Calculated properties

OH-terminated α-cristobalite SiO2(101) with 4.9 single Si-OH groups per nm², band of the O-H stretch of OH bonded to Si (one mode per cell) at the reacting site after the step O-SiMe3* + AlCl3 → O-AlCl2* + SiMe3Cl (earlier: SiMe3(NMe2) binds at O-H and loses NMe2 as HNMe2), 1.6 nm² surface cell by GGA-PBEsol (remark: not checked against measurements; the product may have lower forms; rough, from few k-points) => infrared intensity per cell, sum of the two in-plane polarizations 240 km/mol
amorphous Si3N4 with surface NH2 (4.3 nm⁻²) and NH (4.3 nm⁻²), band of the Si-N stretch of NH2 bonded to Si (the lower in wavenumber of 2 such; 2 modes per cell) at the reacting site after the step N-H* + SiMe3(NMe2) → N-SiMe3* + HNMe2, 1.2 nm² surface cell by GGA-PBEsol (remark: not checked against measurements; one small patch, and a learned potential made the glass; the product may have lower forms; rough, from few k-points) => infrared intensity per cell, sum of the two in-plane polarizations 94 km/mol
otherwise H-covered Si(110), band of the Si-H stretch of SiH bonded to three Si (2 modes per cell) at the reacting site after the step SnH4(g) → SnH3* + H* (at two bonded surface atoms (bare Si and bare Si)), 1.3 nm² cell by r2SCAN+rVV10 (remark: not checked against measurements; the product may have lower forms) => infrared intensity per cell for polarization perpendicular to the surface 15 km/mol
Ru(0001), with a full layer of H in fcc hollows, band of the in-plane vibration of H bonded to three Ru (the lower in wavenumber of 2 such; 26 modes per cell), 1.0 nm² surface cell by rev-vdW-DF2 (remark: not checked against measurements) => infrared intensity per cell for polarization perpendicular to the surface 0.1 km/mol
OH-terminated amorphous InGaZnO4 (6.9 OH nm⁻²), band of the bend of OH bonded to Ga (one mode per cell) at the reacting site after the step O-H* + O-AlCl2* → (O)2AlCl* + HCl (earlier: AlCl3 monomer binds at O-H and loses Cl as HCl), 1.2 nm² surface cell by GGA-PBEsol (remark: not checked against measurements; one small patch, and a learned potential made the glass; other bonds also changed, which the equation doesn't show; the product may have lower forms) => infrared intensity per cell for polarization perpendicular to the surface 8.4 km/mol